First-principles data

DFT-PBEsol run on barium strontium ruthenium oxide BaSrRu2O6 (Amm2, no. 38) finished: density of states within about 0.4 eV of the Fermi level = 0.609 states/eV per atom
LAK run on TaWMo2 intermetallic (P2/m, no. 10) finished: density of states within about 0.4 eV of the Fermi level = 0.410 states/eV per atom
DFT-PBE run on Pt5InPb intermetallic (P4/mmm, no. 123) finished: density of states within about 0.4 eV of the Fermi level = 0.492 states/eV per atom
vdW-DF run on NiWMoTiGe8 (Pm, no. 6) finished: density of states within about 0.4 eV of the Fermi level = 0.400 states/eV per atom, energy of mixing from TiMo2NiGe8 and TiW2NiGe8 in the Pm structure = 0.619 meV/atom
DFT (LDA) run on ZrHfCN (R3m), W substituting for Zr, 25% W finished: density of states within about 0.4 eV of the Fermi level = 0.277 states/eV per atom
DFT-PBE run on GeSi3 (R-3, no. 148) finished: density of states within about 0.4 eV of the Fermi level = 0.138 states/eV per atom
DFT (LDA) run on InAlSc3YAs6 (Pmm2, no. 25), neutral As vacancy defect (site 5 of 6), 24-atom cell finished: density of states within about 0.4 eV of the Fermi level = 0.330 states/eV per atom
DFT (LDA) run on GeSi2C2Sn (Cm) finished: density of states within about 0.4 eV of the Fermi level = 0.094 states/eV per atom